Compound  Space group  Case  Theory  Remark  Energy of formation [eV]  observed
tetragonal Zn4TeSe2S  P-42m  neutral interstitial zinc (Zn_i), 32-atom cell, from the pure elements  PBE  doubtful: it includes the strain energy of another functional's geometry  3.10  -
Li3Pb  Fm-3m  neutral H interstitial, 32-atom cell, Pb-rich  PET-OMAD-S (machine-learned potential)  -  0.23  -
tetragonal CsAs4F13  I-4  neutral fluorine vacancy defect (VF) (site 4 of 4), 36-atom cell, from the pure elements  PBEsol  -  4.44  -
monoclinic NaSbO2 (sodium metaantimonite)  C2/c  neutral oxygen vacancy defect (VO), 32-atom cell, from the pure elements  r2SCAN  -  3.97  -
face-centered cubic titanium  -  neutral interstitial titanium (Ti_i), 36-atom cell, from the pure elements  r2SCAN  -  2.71  -
monoclinic SiO2 (silicon(IV) oxide)  C2  neutral copper in an interstitial position (Cu_i), 36-atom cell, O-rich  PBEsol  -  3.89  -
α-dirhodium trioxide  -  neutral oxygen vacancy defect (VO), 40-atom cell, Rh-rich  WC  doubtful: it includes the strain energy of another functional's geometry  1.84  -
cubic LiCoSc2  Fm-3m  neutral antisite scandium on the lithium sublattice (ScLi), 32-atom cell, from the pure elements  r2SCAN+rVV10  -  0.71  -
cubic ZnCdAl4O8  F-43m  neutral hydrogen in an interstitial position (H_i), 28-atom cell, from the pure elements  PBE  -  2.89  -
rhombohedral Na6TlBi  R-3m  neutral sodium vacancy defect (VNa) (next to 1 Bi, 10 Na and 3 Tl), 32-atom cell, from the pure elements  PBE  doubtful: it includes the strain energy of another functional's geometry  0.39  -
trigonal MoSi2C3  P3m1  neutral copper in an interstitial position (Cu_i), 24-atom cell, from the pure elements  PBEsol  doubtful: it includes the strain energy of another functional's geometry  2.75  -
monoclinic Al3PAs2  Cm  neutral interstitial phosphorus (P_i), 36-atom cell, from the pure elements  PET-OMat-S (machine-learned potential)  -  2.90  -
rhombohedral ScAlN2  R3m  neutral scandium vacancy defect (VSc), 28-atom cell, from the pure elements  SCAN  doubtful: it includes the strain energy of another functional's geometry  9.16  -
rhombohedral BaPtZnGa  R3m  neutral antisite gallium on the platinum sublattice (GaPt), 32-atom cell, from the pure elements  PBEsol  doubtful  1.48  -
rhombohedral Y2ScInN4  R3m  neutral interstitial indium (In_i), 32-atom cell, from the pure elements  PET-MAD-S 1.6+D3(BJ) (machine-learned potential)  -  9.19  -
CdZnTe2  R3m  neutral Te vacancy (next to 3 Cd and 1 Zn), 28-atom cell, from the pure elements  PBE  -  2.00  -
trigonal SnGeSSe3  P3m1  neutral selenium vacancy defect (VSe) (site 3 of 3), 24-atom cell, from the pure elements  PBE+D3(BJ)  -  0.80  -
trigonal NbMoSe3Te  P3m1  neutral molybdenum vacancy defect (VMo), 24-atom cell, from the pure elements  MACE-MPA-0 (machine-learned potential)  doubtful: it includes the strain energy of another functional's geometry  3.76  -
trigonal MoSiC2  P3m1  neutral silicon vacancy defect (VSi) (site 1 of 2), 32-atom cell, from the pure elements  SevenNet-0 (machine-learned potential)  -  7.43  -
orthorhombic Ru2IrCuAl4  Pmmm  neutral antisite aluminum on the iridium sublattice (AlIr), 32-atom cell, from the pure elements  MACE-MPA-0 (machine-learned potential)  -  1.82  -
face-centered cubic palladium  -  neutral vacancy (VPd), 27-atom cell, from the pure elements  GFN1-xTB (tight binding)  -  0.87  Pd (fcc, Fm-3m): vacancy formation energy = 1.85 eV
orthorhombic B3Al3P5As  Pmm2  neutral phosphorus vacancy defect (VP) (site 2 of 3), 24-atom cell, from the pure elements  PET-OMat-S (machine-learned potential)  -  2.75  -
monoclinic Pt3PdSi4  Pm  neutral nitrogen in an interstitial position (N_i), 32-atom cell, from the pure elements  r2SCAN  -  1.14  -
trigonal Ti3O  P-31c  neutral titanium vacancy defect (VTi), 48-atom cell, Ti-rich  PBE  -  2.77  -
Hf2SnSiO8  Cmm2  neutral O vacancy (site 4 of 4), 24-atom cell, from the pure elements  WC  doubtful: it includes the strain energy of another functional's geometry  4.10  -
trigonal Se (elemental selenium)  P3121  neutral interstitial selenium (Se_i), 27-atom cell, from the pure elements  PBE+D3(BJ)  doubtful: it includes the strain energy of another functional's geometry  2.38  -
HfTiSi4  Amm2  neutral Ti-on-Si antisite (site 4 of 4), 30-atom cell, from the pure elements  r2SCAN  doubtful: it includes the strain energy of another functional's geometry  1.22  -
bixbyite In2O3  Ia-3  neutral O interstitial, 40-atom cell, O-rich  PBEsol  doubtful: it includes the strain energy of another functional's geometry  1.30  -
Hf3Si3P8  Imm2  neutral P interstitial, 28-atom cell, from the pure elements  PBEsol  doubtful: it includes the strain energy of another functional's geometry  0.85  -
Ni3S4  I41/amd  neutral Ni-on-S antisite, 28-atom cell, Ni-rich  r2SCAN+rVV10  -  1.43  -
trigonal TaNbC  P3m1  neutral carbon vacancy defect (VC), 27-atom cell, from the pure elements  PBE  -  3.16  -
Cs2HgGeCl6  Amm2  neutral Cu interstitial, 30-atom cell, from the pure elements  r2SCAN  doubtful: it includes the strain energy of another functional's geometry  1.94  -